DFT results

Formula, System, Theory, Remark, Result
reaction Hdmpd* → dmpd* + H* on Ru(0001), "Hdmpd: 2,4-dimethyl-1,3-pentadiene, dmpd: 2,4-dimethylpentadienyl", optB88-vdW//rev-vdW-DF2, the same calculation in rev-vdW-DF2 missed its lab check, "ETS − EIS, with the adsorbed reactant as initial state 0.53 eV; transition-state energy referenced to the vapour-phase reactant -1.80 eV"
reaction Ru(tmm)(CO)* → Ru(CO)* + tmm* on Al-terminated RuAl(100), tmm: trimethylenemethane, r²SCAN+rVV10//rev-vdW-DF2, the same calculation in rev-vdW-DF2 missed its lab check; DFT didn't follow the whole path; an earlier saddle may be higher, "ETS − EIS, with the adsorbed reactant as initial state 1.18 eV"
reaction RuCp2* → Ru(cyclo[CCHCHCHCH])(Cp)* + H* on Ru/Si-terminated CsCl-type RuSi(110), -, r²SCAN+rVV10//rev-vdW-DF2, "the same calculation in rev-vdW-DF2 missed its lab check; the barrier may be too low, as DFT didn't follow the whole path", "ETS − EIS, with the adsorbed reactant as initial state 0.37 eV; transition-state energy referenced to the vapour-phase reactant -0.37 eV"
CH3C(C)CH2(ads) → CH3C(C)CH(ads) + H(ads) on the Ir(111) surface, -, optB88-vdW//rev-vdW-DF2, the same calculation in rev-vdW-DF2 missed its lab check, "ETS − EIS, with the adsorbed reactant as initial state 0.79 eV"